1. BiY2O2 [I4/mmm, no. 139], +3.6% axial strain in the [100] direction: MACE-MPA-0 (machine-learned potential) energy relative to the unstrained cell 5.439 meV/atom, uniaxial stress, positive in tension 2.466 GPa
2. AgTbLa2 [Imm2, no. 44]: MACE-MPA-0 (machine-learned potential) (remark: not the ground state) energy of formation -0.12 eV per atom